Task: estimate the HISS result for Ba2ZnTe2F2 in P-4m2 (+3.38% shear strain between [001] and [100]).
Answer: theoretical band gap 2.7 eV